Computed values

At the LAK with a full core hole on r2SCAN geometries level, an O atom (of a hydroxyl; neighbours Zn at 1.93 Å (which has 4 O), In at 2.08 Å (6 O); H at 0.986 Å; 0.99 Å from the defect) at interstitial H (charge +1; as a hydroxyl; nearest metals Zn at 2.5 Å, In at 2.6 Å, Ga at 3.0 Å, In at 3.0 Å and In at 3.2 Å) in InGaZnO4 in the amorphous state (1 eV broadening, energy scale calibrated to ZnO's measured peak) (remark: not checked against measurements; a learned potential made the glass; includes a lasting rearrangement of the glass) shows an oxygen K-shell absorption cross-section σ at the spectrum's only peak of 1.41 Mb.